crystal & system & functional & remark & ¹¹⁵In nuclear quadrupole coupling constant (C_Q) [MHz] & electric field gradient asymmetry parameter \\
\hline
InGaZnO₄ (amorphous, low density, 5.53 g/cm³) & In atom (with a share of the trapped electrons; neighbours O at 2.06 and 2.14 Å; nearest metal Zn at 2.56 Å; 2.48 Å from the defect) at an O vacancy holding one H (charge -1; as H on metal; the missing O was bonded to 2 In and 1 Ga; nearest metals Ga at 2.0 Å, In at 2.6 Å, In at 2.9 Å, Ga at 2.9 Å and Zn at 3.3 Å) & LAK on r²SCAN geometries & such values missed their lab check, which had only other elements; a learned potential made the glass; metals trap two of the electrons, and in HSE06 such forms are almost never as stable as charge +1 & -574 & 0.83 \\